MgHgTe2 [P-4m2] by PBEsol => bulk modulus 39 GPa
SrLiBi [P-6m2] by PBEsol (remark: without LO-TO splitting) => highest-frequency Γ mode without LO–TO splitting 367 1/cm
In2SnPb [I-4m2], uniaxial strain ∥ [010]: +2% by PBEsol => average volume per atom 27 Å³/atom
B3N2P [I-4m2], at 12 GPa by GFN1-xTB (tight binding) => average volume per atom 7 Å³/atom
Hg6MgS2Se5 [R3m] by vdW-DF-cx => average volume per atom 28 Å³/atom
Mg3Zn2Se5 [I-4m2] by HSE06 => average volume per atom 25 Å³/atom
Sr2SeTe [P4/mmm] by r²SCAN50 => calculated band gap E_g 5.0 eV
Cs3Rb3Zn2HgTe3 [Imm2] by r²SCAN => average volume per atom 43 Å³/atom
Mg5S4Te [I-4] by r²SCAN => average volume per atom 25 Å³/atom
YSbO2F2 [P-4m2] by PBEsol => average volume per atom 13 Å³/atom
CaGeN [P4/nmm], uniaxial strain ∥ [001]: +1% by r²SCAN => average volume per atom 16 Å³/atom
Fe5In [P-3m1] by LDA (remark: doubtful: it includes the strain energy of another functional's geometry) => enthalpy of formation 0.2 eV/atom